Computed values

α-cristobalite SiO2(101) with 2.4 OSiMe3 and 2.4 OH per nm², surface C atom (bonded to 3 H, and to C of the adsorbate; 1.2 Å below the adsorbate-free surface's top heavy atom) beside reacted tBuCOOH (turned into C6H13O2 (with CH3 from the slab, on Si)), coverage 0.61 per nm²
functional: r²SCAN ΔSCF on r²SCAN+rVV10 geometries
remark: its lab check passed, but had no case like this; one of several forms of this termination; other products may be lower
C 1s core-electron binding energy (CEBE) from the adsorbate-free substrate's vacuum level on a scale anchored to one measured line: 289.53 eV